First-principles data

amorphous gallium zinc oxide with an atomic Ga:Zn ratio of 1:5, O atom (bonded to 1 Ga and 3 Zn; 3.15 Å from the defect) at an O vacancy with one H 2.5 Å away (charge -1; as H on metal; the missing O was bonded to 1 Ga and 3 Zn; the metals nearest to the vacant site are Ga at 1.6 Å, Zn at 1.6 Å, Zn at 1.7 Å, Zn at 2.5 Å and Ga at 3.2 Å)
functional: LAK on r²SCAN geometries
remark: such values missed their lab check; a learned potential made the glass; metals trap two of the electrons, and in HSE06 such forms are almost never as stable as charge +1
C_Q (e²qQ/h) of ¹⁷O: 3.49 MHz

ZnInGaO4 in R3m, interstitial F, ordered model, charge -1
functional: HSE06 (partly with r²SCAN force constants) + T-matrix
remark: not checked against measurements; the defect's scattering is probably a little low; a charged defect's resonance can depend on the cell's size; the real, disordered material conducts heat much less well
ν_res, lowest resonant scattering frequency of phonons, sharp or broad, from phase shifts: 4.0 THz

amorphous InGaZnO_x (In/Ga/Zn molar ratio 1/1/4), nearest metal to an H on metal at interstitial H (charge -1)
functional: LAK ΔSCF on r²SCAN geometries
remark: not checked against measurements; a learned potential made the glass; without the cell's charged background, about 0.2 eV higher per unit of positive charge; some sites include a lasting rearrangement of the glass; most sites probably have a lower form
ΔEB(Zn 2p) relative to the Zn average in the defect-free film (mean of 17 sites where the atom is Zn): 0.10 eV
Zn 2p XPS binding-energy shift from the element's average in the defect-free film (lowest of 17 sites occupied by Zn): -0.25 eV
Zn 2p core-level shift (CLS) from the mean Zn 2p BE of the defect-free film, maximum across the 17 sites that are Zn: 0.47 eV

reaction ScCp2Cl* → Sc(cyclo[CCHCHCHCH])CpCl* + H* on Al/Sc-terminated Al3Sc(111) precovered with 10.3 Sc per nm², simulation cell of 2.03 nm² in the surface plane
functional: harmonic transition-state theory on RPBE//rev-vdW-DF2
remark: the program warned about an electronic state; an adsorbed state may be short-lived; it may split as it lands; the surface itself rearranges; may be too fast, as any rise to the separated fragments isn't counted
lg(k_fwd/s⁻¹) at 200 °C: 9.1
lg(k_fwd/s⁻¹) at 300 °C: 9.8
lg(k_fwd/s⁻¹) at 400 °C: 10.4

C on O's site with added H near the interface of amorphous SiO2 on amorphous InGaZnO4, 2.5 Å into the amorphous InGaZnO4 from interface 2
functional: r2SCAN
remark: one site in one model; shallow levels aren't counted; the passivant doesn't stay bonded at the defect; includes a wider rearrangement of the stack; its depth differs with its charge
equilibrium charge state for EF = E_VBM of a-InGaZnO4: 7 e
thermodynamically stable charge state for EF at the a-InGaZnO4 CBM: 5 e

Ta-terminated (0001) face of θ-TaN, ordered monolayer of the phosphonic acid C12H27O3P (R-PO(OH)2 → RPO3H* + ½ H2, R = dodecyl), grafting density 3.36 molecules/nm², 1 per simulation cell
functional: optB88-vdW on rev-vdW-DF2 geometries
remark: not checked against measurements; noisy by about 0.05 eV
Φ_bare: 5.26 eV

Br-covered Ir(100) at a coverage of 3.4 Br atoms/nm², starting from the clean surface, lateral cell area of 1.18 nm²
functional: r²SCAN+rVV10
number of broken back bonds per cell: 0

amorphous InGaZnO_x (In/Ga/Zn molar ratio 1/3/2), Zn atom (neighbours O at 1.92, 1.97, 2.00 and 2.20 Å; nearest metal Ga at 2.89 Å; 2.12 Å from the defect) at an O vacancy (charge +2; the missing O was bonded to 2 Ga and 1 Zn; nearest metals Ga at 1.9 Å, Zn at 2.1 Å, Ga at 2.6 Å, Ga at 3.2 Å and Zn at 3.3 Å)
functional: r2SCAN
remark: such values missed their lab check; a learned potential made the glass
zinc-67 quadrupolar coupling C_Q: 56.8 MHz
asymmetry parameter of the nuclear quadrupole interaction: 0.26

GaS-supported PtSSe layer (Se-Pt-S bottom to top) in AbbA AcB registry, site letters run upward, cations lowercase and anions uppercase, layers constrained to equal in-plane lattice constants
functional: rev-vdW-DF2
remark: not checked against measurements; sensitive to the choice of valence shells
total energy relative to the AbbA BaC-stacked bilayer: 64.42 meV per unit cell
interlayer gap Δz between the interfacial atomic planes: 3.766 Å

MoF6* on Si-terminated tetragonal MoSi2(112) with F* preadsorbed at 7.3 nm⁻², simulation cell of 1.24 nm² in the surface plane
functional: RPBE//rev-vdW-DF2
remark: the same calculation in rev-vdW-DF2 missed its lab check on clean surfaces; the surface itself rearranges; the layer rearranges into a higher form than its reference, and a lower one may exist; a ligand has nearly left the adsorbed molecule; may include a further rebuilding of the surface
change in adsorption energy relative to the clean surface (positive = weaker binding): 1.85 eV

2H-molybdenum ditelluride in P6_3/mmc, #194, point defect Ta_i
functional: G₀W₀@r²SCAN + r²SCAN+rVV10 relaxation energies
remark: a lower state may be missing; not converged with the cell's size; spin-orbit coupling matters here, and is left out; less sure for a partly filled d or f shell; not checked against measurements
ε(0/-1) − Ev: 0.71 eV

the aqueous cleavage of the Si-O bond of SiH2(OSiH3)-OSiH3 (a cluster model of hydrogen silsesquioxane) by F⁻, 3 further explicit waters, etchant at 1 mol/L, associative path
functional: DLPNO-CCSD(T)/CBS//B3LYP-D4 plus ωB97M-V/SMD solvation
remark: this method missed its lab check; no saddle was found, so a constrained structure stands in for it
G(TS1) − G(separated reactants) for Si–F formation at 25 °C: 53.4 kJ/mol
Gibbs energy at 25 °C of the second transition state, where the silicon–oxygen bond breaks, referenced to infinitely separated reactants: 71.0 kJ/mol